Computed values

Task: estimate the r2SCAN result for O6 Pb1 Sn1 Ti2 (Amm2, No. 38) (ε_[100] = -1%, uniaxial).
Answer: ΔE vs. the undeformed cell 0.468 meV per atom and uniaxial tensile stress (negative in compression) -1.228 GPa

Q: What does LDA give for Hg1 I1 In1 Te1 (P3m1, No. 156) (biaxially strained by +0.8% in the (0001) plane)?
A: The ΔE vs. the undeformed cell is 0.576 meV per atom and the average in-plane stress (tensile positive) is 0.345 GPa.

Q: What does PET-MAD-S 1.6 (machine-learned potential) give for IrIn2 (Fddd) (-1.5% biaxial strain in the (001) plane)?
A: The ΔE vs. the undeformed cell is 5.873 meV per atom and the average in-plane stress (tensile positive) is -3.114 GPa.

Q: What does r2SCAN give for Al4 Au1 Ni1 Sr2 (Amm2, No. 38) (under biaxial strain of -3% in the (001) plane, other dimensions fixed) (remark: doubtful)?
A: The ΔE vs. the undeformed cell is 22.88 meV per atom.